Calculated properties

At the r2SCAN+rVV10 level, the reaction Si-O + NH3 → Si-NH2 + H-O of one molecule with one Si-O bond in Zn<sub>2</sub>SiO<sub>4</sub> glass (at one 1.64 Å bond picked as typical, with the attacked Si bonded to 4 O, and the leaving O to 1 Si and 2 Zn at angles of 121° and 125° to the bond, at the transition state) (remark: a learned potential made the glass; other bonds change too; the highest of 2 saddles; a higher saddle may lie on the way) shows a distance from the attacked Si to the leaving O of 2.81 Å, a distance from the attacked Si to the molecule's N of 1.77 Å, a distance from the molecule's N to the transferred H of 1.44 Å and a distance from the leaving O to the transferred H of 1.04 Å.